Simulation summary

When Cs₃MnH₅ in I4/mcm, No. 140 is calculated with r2SCAN, the density is 3.49 g/cm³, the energy above competing phases is -28 meV/atom and the cohesive energy is 2.14 eV/atom.
We ran Boltzmann equation in r2SCAN, with Sr's mass set to 40.1 on SrCa₂O₃ in P3̄m1, No. 164 (temperature: 300, grain: 20, mass of: Sr, mass: 40.1) and found that its mean lattice thermal conductivity in grains of 20 nm at 300 K by the Boltzmann equation in r2SCAN, with one element's mass changed is 6.93 W/(m K).
We ran r2SCAN on Pr₄CoNi in Pmc2₁, No. 26 and found that its volume is 26 Å³ per atom.
When V₅Al₂C₃(011̄5) in R3̄m, No. 166 is calculated with r2SCAN, the surface energy is 2.4 J/m².